Computed values

Within r2SCAN meta-GGA, Ni₄Ta₄Ba (Cmme, orthorhombic) (spin-unpolarized) is found to have an E_f of -0.15 eV atom⁻¹. Y₅B (R3̄m, rhombohedral) was studied in r2SCAN meta-GGA, where its E_f equals -0.11 eV atom⁻¹. Within r2SCAN meta-GGA, SrMn2GaAsO3 (I4mm) is found to have an altermagnetic (AM) stabilisation energy ΔE = min(E_non-AM) − min(E_AM) of -4.6 meV per magnetic atom. Within HSE06 hybrid DFT, ThBeN₂ (I4̄2d, tetragonal) is found to have a calculated bandgap energy of 2.26 eV.